compound & symmetry & system & experiment & method & remark & result \\
\hline
Al4TeSeS2 & P3m1 & - & - & PBE+D3(BJ) & without LO-TO splitting & highest zone-center phonon frequency 467 cm⁻¹ \\
trigonal InAuSb$_2$ & #156 & constrained to the InGaSb$_2$ lattice & - & DFT-PBE & - & density of states within about 0.2 eV of the Fermi level 0.808 states/eV per atom; mean Fermi velocity 4.468 10⁵ m/s \\
anatase TiO2 & I41/amd & +4.5% shear strain between [100] and [001] & - & GFN1-xTB (tight binding) & - & lowest optical phonon at the zone centre (negative if imaginary) -113.5 cm⁻¹ \\
PbSe & - & sheet & - & DFT-HSE06 & - & electron affinity 3.0 eV \\
cubic ordered BeSe$_{0.75}$S$_{0.25}$ & #215 & biaxially strained by -2% in the (111) plane & - & PET-OMat-S (machine-learned potential) & - & volume 16 Å³ per atom \\
tetragonal Ba$_2$SnZrO$_6$ & #123 & - & - & DFT-r2SCAN & - & formation energy -3.1 eV per atom \\
manganese thiogallate & - & sheet, strained +1.5% along both in-plane axes & - & DFT-PBE & - & density of states within about 0.2 eV of the Fermi level 0.275 states/eV per atom; spin polarisation near the Fermi level 17.97 %; largest spin moment on one atom 3.911 μB; energy relative to the unstrained cell 2.577 meV/atom; mean in-plane stress, positive in tension 1.890 N/m \\
hexagonal AlBNP & #187 & - & - & DFT (LDA) & - & bulk modulus 82 GPa \\
rhombohedral CaSm & #166 & - & - & MACE-MPA-0 (machine-learned potential) & without LO-TO splitting & highest zone-center phonon frequency 123 cm⁻¹ \\
orthorhombic barium iodide & #62 & uniaxial strain ∥ [100]: +0.75% & - & DFT-PBE & - & energy relative to the unstrained cell 0.152 meV/atom; uniaxial stress, positive in tension 0.146 GPa \\
fluorite-type silica & - & - & SiO2 (α quartz, P3121): formation enthalpy -911 kJ/mol, or -3.15 eV/atom (298.15 K) & DFT-PBEsol & doubtful: it includes the strain energy of another functional's geometry & formation energy -1.8 eV per atom \\
GeSi3 & R3m & - & - & GFN1-xTB (tight binding) & - & volume 23 Å³ per atom \\
trigonal TaWCrP$_3$ & #156 & - & - & DFT (LDA) & - & density 10.28 g/cm³; mean distance to the nearest neighbour 2.383 Å; lattice constant a 3.180 Å; lattice constant c 9.404 Å; mean distance from the Cr site to its 6 nearest neighbours 2.307 Å \\
Ti2Sn2S5Te3 & Pm & -1.2% biaxial strain in the (001) plane & - & PBE+D3(BJ) & - & longest distance from Ti to its first shell of neighbours 2.477 Å; strain normal to the (001) plane 0.939 % \\
cubic zirconium disulfide & #225 & - & - & DFT-r2SCAN & - & energy relative to the P42/nmc structure 65.91 meV/atom \\
rhombohedral Pt$_3$NiAl$_4$ & #146 & +2.4% biaxial strain in (0001), no Poisson relaxation & - & EAM (force field) & - & energy relative to the unstrained cell 14.51 meV/atom; mean in-plane stress, positive in tension 6.079 GPa \\
perovskite cesium cadmium fluoride & - & uniaxial strain ∥ [110]: -1% & - & DFT-PBE & - & volume 19 Å³ per atom \\
rhombohedral Ga$_2$Al$_2$Sb$_3$As & #160 & biaxially strained by +1% in the (11$\bar{2}$0) plane & - & DFT-PBE & doubtful: the gap is so narrow that the bands may be crossed or inverted & calculated band gap 0.0 eV \\
TiSnS3Se & - & sheet, +2% biaxial strain in its plane & - & r2SCAN+rVV10 & - & density of states within about 0.2 eV of the Fermi level 0.163 states/eV per atom \\
monoclinic PdAg$_3$Au$_2$Sn$_2$ & #6 & constrained to the PdAg$_3$Cu$_2$Sn$_2$ lattice & - & DFT-PBE & - & density of states within about 0.2 eV of the Fermi level 0.286 states/eV per atom \\
CoCu3Al3 & Imm2 & - & - & MACE-MPA-0 (machine-learned potential) & - & volume 13 Å³ per atom \\
hexagonal cadmium selenide & #186 & - & - & MACE-MPA-0 (machine-learned potential) & - & volume 30 Å³ per atom \\
ordered PdSe$_{0.5}$Te$_{0.5}$ & - & sheet & - & AM05 & - & density of states within about 0.2 eV of the Fermi level 0.716 states/eV per atom \\
monoclinic Si$_2$GeO$_6$ & #5 & uniaxial strain ∥ [010]: +1% & - & DFT-PBE & - & volume 14 Å³ per atom \\